Calculated properties

Within HSE06-D3(BJ)//r2SCAN+rVV10, the etch step (*Si)2(*SiH)SiH + HF(g) → (*Si)(*SiH)SiHF + *SiH (HF breaking the Si-Si back bond) on Si(100)-(2×1):H with one H on each dimer atom (simulation cell with a 1.18 nm² cross-section parallel to the surface) (remark: r2SCAN+rVV10 missed its lab check on barriers) is found to have an activation energy from the adsorbed state of 1.83 eV, a relative energy of the transition state, with the separated reactants as zero of 1.65 eV, a reverse reaction barrier of 1.97 eV and an overall barrier (largest rise from any state to a later one) of 1.83 eV. Within ωB97M-V//r2SCAN+rVV10, the etch step (*O)3Si(OH) + FNO(g) → (*O)3SiF + OH(NO)(g) (FNO replacing OH) on α-cristobalite SiO$_{2}$(101) with 4.9 single Si-OH groups per nm² (simulation cell with a 1.63 nm² cross-section parallel to the surface) (remark: r2SCAN+rVV10 missed its lab check on barriers; a lower path may exist) is found to have an activation energy from the adsorbed state of 0.75 eV, a relative energy of the transition state, with the separated reactants as zero of 0.32 eV, a reverse barrier from the adsorbed products of 1.17 eV and a maximum energy climb along the path through desorption, from any state to a later one of 0.75 eV.